Calculated properties

Within GGA-PBEsol, F substituting for N (site 2 of 2) in Hf4ZnN3 in P63/mmc (1 in 18) is found to have a substitution energy of 1.48 eV.
Tellurium incorporated on the phosphorus sublattice (TeP) (site 1 of 5) in GaAl<sub>5</sub>P<sub>5</sub>As in Pm (1/10 substitution) was studied in r²SCAN+D4 (remark: doubtful: it includes the strain energy of another functional's geometry), where its substitution energy equals 1.71 eV.
Within r²SCAN+D3(BJ), Sb substituting for Se (site 4 of 7) in HfSn3SSe7 in P3m1 (1 in 21) is found to have a substitution energy of 1.88 eV.
Within PET-OMat-S (machine-learned potential), manganese incorporated on the cobalt sublattice (MnCo) (next to 9 Co and 3 Ir) in IrCo<sub>5</sub> in P-62m (1/30 substitution) is found to have a substitution energy of 0.08 eV.
C substituting for B in Ta2FeB2 in P4/mbm (1 in 12) was studied in HSE, where its substitution energy equals 1.17 eV.
Sulfur incorporated on the nitrogen sublattice (SN) (next to 3 Al and 1 Ga) in GaAl<sub>3</sub>N<sub>2</sub>P<sub>2</sub> in Cm (1/8 substitution) was studied in PET-OMat-S (machine-learned potential), where its substitution energy equals -0.16 eV.
Se substituting for Bi in Sc2SbBi in Pbcm (1 in 8) was studied in HSE, where its substitution energy equals -1.59 eV.
Within MS-PBEl, aluminum incorporated on the vanadium sublattice (Al<sub>V</sub>) in L12 VCo<sub>3</sub> (1/8 substitution) (remark: doubtful: it includes the strain energy of another functional's geometry) is found to have a substitution energy of -0.25 eV.
Gallium incorporated on the antimony sublattice (GaSb) (next to 6 Se) in Sb<sub>2</sub>Se<sub>2</sub>Te in R3m (1/14 substitution) was studied in DFT-LDA (remark: doubtful: it includes the strain energy of another functional's geometry), where its substitution energy equals -0.10 eV.
Within GGA-PBEsol, iron incorporated on the cobalt sublattice (FeCo) in TiCoSi in P-62m (1/9 substitution) is found to have a substitution energy of 0.19 eV.
Lead incorporated on the aluminum sublattice (PbAl) in AgAlS<sub>2</sub> in P3m1 (1/9 substitution) was studied in r²SCAN+rVV10, where its substitution energy equals 3.35 eV.
Within HSE, zirconium incorporated on the vanadium sublattice (Zr<sub>V</sub>) in ScV<sub>2</sub>B<sub>6</sub> in P6/mmm (1/12 substitution) is found to have a substitution energy of -0.36 eV.
Platinum incorporated on the gold sublattice (PtAu) (14-fold site) in CaY<sub>2</sub>Au<sub>3</sub> in P4/mmm (1/12 substitution) was studied in MS-PBEl (remark: doubtful: it includes the strain energy of another functional's geometry), where its substitution energy equals -0.36 eV.
Within HSE06+D3(BJ), bromine incorporated on the tellurium sublattice (BrTe) in CdI2-type HfTe<sub>2</sub> (1/18 substitution) is found to have a substitution energy of -0.62 eV.
Within MACE-MPA-0 (machine-learned potential), hafnium incorporated on the yttrium sublattice (HfY) in YP<sub>5</sub> in P2<sub>1</sub>/m (1/6 substitution) is found to have a substitution energy of 1.16 eV.
Chlorine incorporated on the oxygen sublattice (ClO) in antiperovskite Ca<sub>3</sub>SnO (1/7 substitution) was studied in SCAN+rVV10 (remark: doubtful: it includes the strain energy of another functional's geometry), where its substitution energy equals 4.11 eV.
Sodium incorporated on the strontium sublattice (Na<sub>Sr</sub>) (10-fold site) in palmierite-type Sr<sub>3</sub>V<sub>2</sub>O<sub>8</sub> (1/6 substitution) was studied in HSE (remark: doubtful: it includes the strain energy of another functional's geometry), where its substitution energy equals 5.90 eV.
Within r²SCAN, phosphorus incorporated on the silicon sublattice (PSi) in Ge<sub>5</sub>Si in R32 (1/8 substitution) is found to have a substitution energy of 0.56 eV.
Within r²SCAN+D3(BJ), gallium incorporated on the boron sublattice (GaB) in a sheet of AgBSe<sub>2</sub> (1/8 substitution) (remark: doubtful: it includes the strain energy of another functional's geometry) is found to have a substitution energy of -0.88 eV.
Within HSE, La substituting for Mo in Mo3Ir in Pm-3n (1 in 24) (remark: doubtful: it includes the strain energy of another functional's geometry) is found to have a substitution energy of 3.02 eV.
Hafnium incorporated on the tantalum sublattice (HfTa) in TaNi<sub>5</sub> in Cmmm (1/6 substitution) was studied in HSE (remark: doubtful: it includes the strain energy of another functional's geometry), where its substitution energy equals -0.44 eV.
Within r²SCAN, copper incorporated on the germanium sublattice (CuGe) (4-fold site) in Sr<sub>2</sub>Ir<sub>4</sub>InGe<sub>3</sub> in C222 (1/9 substitution) is found to have a substitution energy of 0.81 eV.
Within r²SCAN, zinc incorporated on the gallium sublattice (ZnGa) in GaAl<sub>3</sub>As<sub>2</sub>Sb<sub>2</sub> in P-4m2 (1/4 substitution) is found to have a substitution energy of 0.56 eV.
Tin incorporated on the manganese sublattice (SnMn) in MnAl in Pm-3m (1/16 substitution) was studied in GGA-PBEsol, where its substitution energy equals 2.27 eV.